Calculated properties

AsTe$_{2}$Ti$_{2}$ in R-3m
functional: r²SCAN
shear modulus: 20 GPa
Young's modulus: 51 GPa

gadolinium pyrogermanate in P1
functional: HSE
calculated band gap: 5.21 eV

Sc3Hf5N8 in R-3m
functional: r²SCAN
calculated band gap: 0.00 eV

Ag8GeS6 in Pna21
functional: HSE
net moment: 0.00 μB per atom